- Ge3Si3N8 (R-3m), +1.5% biaxial strain in the (0001) plane: HSE calculated band gap 3.68 eV
- α-GeTe (R3m), +3% biaxial strain in the (0001) plane, other dimensions held: GW (G0W0 from PBE) calculated band gap 0.74 eV; vs experiment: unstrained GeTe (R3m): optical gap 0.8 eV (crystalline, approximate absorption edge, probably Burstein-shifted above the true gap)
- cubic AlLaO$_{3}$ (Pm$\bar{3}$m), uniaxial [001] strain of +3%, laterally clamped: HSE06@PBE calculated band gap 4.70 eV; vs experiment: unstrained AlLaO3 (perovskite, R-3c): band gap 5.6 eV
- S$_{2}$Sn, ultrathin sheet, -1.6% uniaxial strain along the shortest lattice vector: HSE06@PBE calculated band gap 2.25 eV